Computed values

RPBE predicts that Si transport along the coincidence interface of Rh(111) with TaN(0001) of WC type, N-terminated (16:13 surface unit cells, twist angle 13.9°, in-plane strain in TaN of 1.5% and 1.5%) (remark: the same calculation in r2SCAN missed its lab check; an idealized interface) has an energy of substitutional Si relative to the lowest-energy Si configuration there of 0.00 eV and an excess energy of the Si_Rh–V_Rh defect complex over the most favorable Si state there of 0.07 eV.